trigonal BaScV2O8 (P-3m1), neutral vacancy on the O sublattice (1-fold site), supercell size: 36 atoms | PBEsol | density of states N(E) averaged over approximately EF ± 0.4 eV: 0.488 states/eV per atom | electron spin polarization in an energy window around EF: -3.66 % | total spin magnetic moment of the cell: 0.275 Bohr magnetons | maximum atom-resolved spin moment: 0.038 Bohr magnetons
orthorhombic Ti3AlB4 (Pmmm) | OFR2 | density of states N(E) averaged over approximately EF ± 0.4 eV: 0.442 states/eV per atom
monoclinic ScZr5N6 (C2/m) | PBEsol | density of states N(E) averaged over approximately EF ± 0.4 eV: 0.282 states/eV per atom | Hill-averaged shear modulus GH: 167.0 GPa | E_Hill: 412.9 GPa | Poisson's ratio (Hill): 0.236 | longitudinal sound speed in the polycrystalline material: 8.349 km/s | speed of sound (shear waves, polycrystal): 4.907 km/s
tetragonal Sc3Pd2Ni (P4/mmm) | r2SCAN | density of states N(E) averaged over approximately EF ± 0.4 eV: 0.641 states/eV per atom
Ba4AuGa (P4/mmm) | SOGGA11 | density of states N(E) averaged over approximately EF ± 0.4 eV: 0.967 states/eV per atom
orthorhombic NbPdSi (Pnma), Au substitutional on Pd, sublattice concentration 1/8 | PBEsol | density of states N(E) averaged over approximately EF ± 0.4 eV: 0.560 states/eV per atom
W3Mo5 (P4mm), Fe substituting for Mo (site 2 of 4), 1 in 20 | PBEsol | density of states N(E) averaged over approximately EF ± 0.4 eV: 0.615 states/eV per atom | electron spin polarization in an energy window around EF: 2.74 % | total spin magnetic moment of the cell: 2.715 Bohr magnetons | maximum atom-resolved spin moment: 2.291 Bohr magnetons
ScCuGe (P-62m), In substituting for Ge (next to 6 Cu and 3 Sc), 16.7% In | AM05 | density of states N(E) averaged over approximately EF ± 0.4 eV: 0.342 states/eV per atom
monoclinic LaYRh2Ge4 (C2/m), Pb substitutional on Ge (site 2 of 3), sublattice concentration 1/16 | vdW-DF3-opt2 | density of states N(E) averaged over approximately EF ± 0.4 eV: 0.440 states/eV per atom
trigonal HfIr3B4 (P-3) | r2SCAN | density of states N(E) averaged over approximately EF ± 0.4 eV: 0.244 states/eV per atom
trigonal TiNb3Co8 (P3m1) | r2SCAN (remark: doubtful) | density of states N(E) averaged over approximately EF ± 0.4 eV: 1.208 states/eV per atom | electron spin polarization in an energy window around EF: -21.15 % | maximum atom-resolved spin moment: 1.782 Bohr magnetons
hexagonal TiCoSi (P-62m), Au substitutional on Si (next to 6 Co and 3 Ti), 16.7% Au doping | OFR2 (remark: doubtful: the average over energy may be far from the value at the Fermi level itself, and can even change the other way) | density of states N(E) averaged over approximately EF ± 0.4 eV: 0.747 states/eV per atom
hexagonal WC, vanadium substitutional on W, sublattice concentration 1/18 | PBEsol | density of states N(E) averaged over approximately EF ± 0.4 eV: 0.214 states/eV per atom
hexagonal Zr5Pb3Te (P63/mcm), Ta substitutional on Zr (8-fold site), sublattice concentration 1/20 | r2SCAN+SOC | density of states N(E) averaged over approximately EF ± 0.4 eV: 0.488 states/eV per atom
trigonal Pb7Sn2 (P-31m) | OFR2 | density of states N(E) averaged over approximately EF ± 0.4 eV: 0.462 states/eV per atom
Ba7Al13 (P-3m1), Ga substituting for Al (6-fold site), 1 in 26 | PBEsol | density of states N(E) averaged over approximately EF ± 0.4 eV: 0.483 states/eV per atom